Q: What does HSE06 give for BaNiCrS3 (space group Cmcm)?
A: The computed bandgap is 0.1 eV.

Task: estimate the r2SCAN+rVV10 result for Y6FeSb2 (space group P-62m).
Answer: principal EFG component Vzz at the Fe site -1.36 ×10²¹ V/m², EFG asymmetry parameter η at the Fe site 0.00, principal EFG component Vzz at the Sb site -2.10 ×10²¹ V/m², EFG asymmetry parameter η at the Sb site 0.00, magnitude of CQ(Sb) 27.5 MHz and maximum antimony nuclear quadrupole resonance (NQR) frequency 8.26 MHz

Q: What does r2SCAN+U+rVV10 give for Li2MnI5 (space group Cm)?
A: The cell volume per atom is 34 Å3/atom.

Task: estimate the r2SCAN result for Y2GaSi2 (space group Immm).
Answer: C_abs/V of a small sphere in water (400–700 nm) 13 μm²/μm³ and C_abs/V of a small sphere in water (700–1350 nm) 4.8 μm²/μm³

Q: What does r2SCAN give for CaAsO3 (space group P1)?
A: The E_hull is 116 meV per atom, the cohesive energy is 4.88 eV/atom and the mass per unit volume is 3.75 g/cm^3.

Q: What does r2SCAN + SOC give for Ca2CdO2Cl2 (space group C2/m)?
A: The valence-band spin splitting is 0.00 meV, the linear-in-k valence-band spin-splitting parameter is 0.00 eV Å, the spin-orbit-induced spin splitting in the conduction band is 0.00 meV and the coefficient α of the linear-in-k spin splitting in the conduction band is 0.00 eV Å.

Task: estimate the r2SCAN result for Ba2Au5Si2 (space group P4/mmm).
Answer: spectral reflectance R(λ) at 450 nm 35 %, spectral reflectance R(λ) at 550 nm 47 %, spectral reflectance R(λ) at 633 nm 51 % and spectral reflectance R(λ) at 650 nm 52 %

Q: What does HSE06 give for C2H4CdIN5 (space group P21/c)?
A: The computed lowest direct bandgap is 4.64 eV, the computed Eg (with SOC) is 4.52 eV and the computed lowest direct bandgap including spin-orbit interaction is 4.61 eV.